Compound, Symmetry, System, Theory, Remark, Result
ordered Si0.5Ge0.25Sn0.25, Fmm2, "+1.5% uniaxial deformation along [001], cell otherwise fixed", PBE0, "doubtful: the k-mesh, or the interpolation on it, may be too coarse", "energy relative to the unstrained cell 2.280 meV/atom; uniaxial stress, positive in tension 2.148 GPa"
ordered Mg0.5Cd0.5Se, P-4m2, "(001) in-plane biaxial strain of -3.6%, no out-of-plane cell relaxation", WC, -, "energy relative to the unstrained cell 26.47 meV/atom; mean in-plane stress, positive in tension -4.514 GPa"
Hf2GeN, P63/mmc, under biaxial strain of +1.2% in the (0001) plane, SevenNet-l3i5 (machine-learned potential), -, "energy relative to the unstrained cell 2.908 meV/atom; mean in-plane stress, positive in tension 2.536 GPa"
B19 TiAu, Pmma, under biaxial strain of -2% in the (100) plane, EAM (force field), -, "energy relative to the unstrained cell 8.767 meV/atom; mean in-plane stress, positive in tension -4.188 GPa"
CsBrF2, R-3m, under biaxial strain of -0.75% in the (0001) plane, MS0, -, "energy relative to the unstrained cell 0.456 meV/atom; mean in-plane stress, positive in tension -0.199 GPa"
Na2TlNbO4, I-42m, "(001) in-plane biaxial strain of -3%, no out-of-plane cell relaxation", LDA, -, "energy relative to the unstrained cell 14.30 meV/atom; mean in-plane stress, positive in tension -5.366 GPa"
Be4Si3CN8, C2, -3.6% strain applied along the [001] axis, r2SCAN, -, "energy relative to the unstrained cell 17.95 meV/atom; uniaxial stress, positive in tension -20.28 GPa"
NiAu4Ag, P4/mmm, +4.5% shear deformation between [100] and [001], MACE-MPA-0 (machine-learned potential), -, energy relative to the unstrained cell 4.340 meV/atom; shear stress 1.842 GPa
SrAl4O7, C2/c, -2% strain applied along the [010] axis, r2SCAN, -, "energy relative to the unstrained cell 2.716 meV/atom; uniaxial stress, positive in tension -3.279 GPa"
stannite Cu2ZnSnS4, -, +2.25% strain applied along the [100] axis, PET-OMat-S (machine-learned potential), -, "energy relative to the unstrained cell 1.600 meV/atom; uniaxial stress, positive in tension 1.135 GPa"
ScZrRuFe, F-43m, under biaxial strain of -0.75% in the (001) plane, PET-OMat-S (machine-learned potential), -, "energy relative to the unstrained cell 1.631 meV/atom; mean in-plane stress, positive in tension -2.159 GPa"
SrZn2GaSi, I4mm, "+2.4% uniaxial deformation along [100], cell otherwise fixed", MACE-MPA-0 (machine-learned potential), -, "energy relative to the unstrained cell 3.501 meV/atom; uniaxial stress, positive in tension 2.253 GPa"
Al2O3, R3m, under biaxial strain of +3% in the (0001) plane, vdW-DF3-opt2, -, "energy relative to the unstrained cell 25.80 meV/atom; mean in-plane stress, positive in tension 14.06 GPa"
rutile SnO2, P42/mnm, +2.4% strain applied along the [001] axis, PBEsol, -, "energy relative to the unstrained cell 6.128 meV/atom; uniaxial stress, positive in tension 6.660 GPa"
SrAlInSnO6, R3, under biaxial strain of -1% in the (11-20) plane, PET-OMat-S (machine-learned potential), -, "energy relative to the unstrained cell 1.823 meV/atom; mean in-plane stress, positive in tension -1.959 GPa"
Sc2SbAsO6, R3m, +1.6% biaxial strain in the (10-10) plane, PBEsol, -, "energy relative to the unstrained cell 2.831 meV/atom; mean in-plane stress, positive in tension 1.940 GPa"